* amorphous Al<sub>2</sub>O<sub>3</sub>/bixbyite In<sub>2</sub>O<sub>3</sub>(001) interface with one nearby O atom replaced by N, 7.2 Å into the bixbyite In2O3 from interface 1: TASK (remark: one site in one model; includes a wider rearrangement of the stack; the same calculation in HSE06 missed its lab check) transition level above valence band of bixbyite In2O3 (+3/+2) 0.39 eV